Simulation summary

When orthorhombic SbAsTe3 [Pnma, #62] is calculated with r2SCAN+D3(BJ), the computed largest eigenvalue gap in the neighborhood of the Fermi level is 0.597 eV and the computed occupied-unoccupied gap is 0.597 eV. We ran r²SCAN on tetragonal Sc3PdGa2 (101) [P4/mmm, #123] (film thickness 6.3 Å) and found that its electron work function is 3.92 eV. We ran HSE06 on hexagonal Sc6MoAs2 (10-10) [P-62m, #189] (film thickness 18.8 Å) and found that its computed bandgap is 0.00 eV. When a neutral vacant Se site (Va_Se) (site 3 of 3) in orthorhombic Zn7SSe6 [Imm2, #44] (periodic cell with 28 atoms) is calculated with DD-r2SCANH, the computed largest eigenvalue gap in the neighborhood of the Fermi level is 2.603 eV and the computed occupied-unoccupied gap is 2.603 eV. We ran LDA+U on orthorhombic titanium orthosilicate (010) [Cmmm, #65] (film thickness 12.6 Å) and found that its computed direct gap E_g,dir is 1.493 eV. When orthorhombic BiNO4 [Aem2, #39] is calculated with HISS+SOC, the computed direct gap E_g,dir is 4.507 eV. When a neutral vacant Ge site (Va_Ge) (site 2 of 2) in orthorhombic Si2CGe [Cmm2, #35] (periodic cell with 32 atoms) is calculated with LDA, the D(E) averaged from about 0.4 eV below to about 0.4 eV above E_F is 0.158 states/eV per atom. We ran LDA on monoclinic CoI3 [C2/m, #12] and found that its computed bandgap is 0.46 eV. We ran r²SCAN on Ga2PSb [P1] and found that its unit-cell parameter a is 4.094 angstrom, its length of lattice vector b is 7.103 angstrom and its c lattice constant is 10.80 angstrom. We ran SevenNet-l3i5 (machine-learned potential) on a substitutional Sn impurity at the Nb site (Sn_Nb) (3-fold site) in trigonal Nb2CuCS2 [P3m1, #156] (substituted fraction x = 1/8) and found that its energy of substitution is 3.86 eV. We ran LDA on monoclinic Mg2Cr2O7 (110) [C2/m, #12] (film thickness 9.9 Å) and found that its electron affinity χ is 4.66 eV. We ran r²SCAN on a neutral Ga-on-Ti antisite in Ti2Ga [I4/mmm] (27-atom cell) and found that its average outward displacement of the defect's nearest neighbors is -0.007 angstrom and its displacement d_max of the most displaced host atom is 0.248 angstrom. We ran LAK on orthorhombic cadmium selenate (100) [Pmn21, #31] (film thickness 13.1 Å) and found that its electron affinity χ is 5.44 eV. We ran PBEsol on a neutral As vacancy (site 8 of 8) in Ga7AlAs8 [Cm] (48-atom cell, from the pure elements) and found that its energy of formation is 3.14 eV. We ran LDA on a (100) slab of Y2Pd2In (roughly 8 Å in thickness, outermost Pd sites occupied by Ge) and found that its D(E) averaged from about 0.2 eV below to about 0.2 eV above E_F is 0.596 states/eV per atom. We ran r2SCAN+rVV10 on a neutral Ba-on-Si antisite (Ba_Si) in EuGe2-type barium disilicide (periodic cell with 54 atoms) and found that its D(E) averaged from about 0.4 eV below to about 0.4 eV above E_F is 0.330 states/eV per atom.